Formula & Space group & Case & Functional & Remark & Result \\
\hline
Br$_{2}$ClIn & C2, #5 & isolated sheet, layer count 1 & LDA & - & VBM depth below vacuum 7.7 eV \\
Sc$_{2}$Te & P4/nmm, #129 & - & PBEsol & - & ρ 4.910 g cm⁻³; average nearest-neighbor distance 2.917 Å; average bond length from Te to its 6 closest atoms 2.979 Å \\
PbCd3SSe3 & Pmm2 & - & DD-r2SCANH & - & calculated E$_{g}$ 1.8 eV \\
(100) Cd$_{6}$S$_{5}$Te surface & C2, #5 & thickness t = 6.3 Å & WC & doubtful: it includes the strain energy of another functional's geometry & surface energy σ 0.5 J m-2 \\
Ba2RhAgN & P4/mmm & O substituting for N, 1 in 6 & HSE06 & - & substitution energy -2.5 eV \\
GaN$_{3}$Y$_{4}$ & P6$_{3}$/mmc, #194 & - & PBEsol & - & electronic density of states near the Fermi level (within about 0.4 eV) 0.318 states/eV per atom \\
(001) ordered Ge$_{0.75}$Si$_{0.25}$ surface & P2$_{1}$/m, #11 & slab thickness 13.0 Å, H-passivated & r2SCAN+rVV10 & - & E$_{vac}$ − E$_{CBM}$ 3.7 eV \\
(11$\bar{2}$0) ordered Hg$_{0.6}$Zn$_{0.4}$Te surface & R3m, #160 & thickness t = 6.7 Å & HISS & - & E$_{vac}$ − E$_{CBM}$ 3.7 eV \\
ordered Hg$_{0.5}$Zn$_{0.5}$S$_{0.25}$Te$_{0.75}$ & Cm, #8 & antimony substituting for zinc (next to 4 Te), 1 out of 8 & HSE06 & doubtful: it includes the strain energy of another functional's geometry & substitution energy 2.9 eV \\
Ge$_{2}$NiZr & P4/nmm, #129 & titanium substituting for zirconium, 1 out of 8 & PBEsol & - & electronic density of states near the Fermi level (within about 0.4 eV) 0.645 states/eV per atom \\
Ga$_{2}$GeO$_{8}$Sc$_{2}$ & C2/m, #12 & neutral native scandium interstitial, 26-atom cell, μ$_{i}$ = μ$_{i}$(pure element) & PET-OMat-S+D3(BJ) (machine-learned potential) & - & formation enthalpy -1.7 eV \\
Nb15In & Pm-3m & neutral N interstitial, 32-atom cell, Nb-rich & PBEsol & - & formation enthalpy -2.3 eV \\
NaLuRuH6 & F-43m & - & r²SCAN & - & lattice parameter a 6.890 Å \\
AgMnPd$_{14}$ & P4/mmm, #123 & - & PBEsol & - & electronic density of states near the Fermi level (within about 0.4 eV) 1.395 states/eV per atom; spin polarisation in the vicinity of the Fermi level 5.81 %; maximum atom-resolved spin moment 3.956 μ_B \\
Ni$_{2}$Rh$_{5}$ & I4/mmm, #139 & neutral nickel-site vacancy, 35-atom supercell, Rh-rich conditions & PET-OMat-S (machine-learned potential) & - & formation enthalpy 1.6 eV \\
(100) Mg$_{2}$Ru$_{2}$Sn surface & P4/mbm, #127 & thickness t = 6.6 Å & PBEsol & - & surface energy σ 1.6 J m-2 \\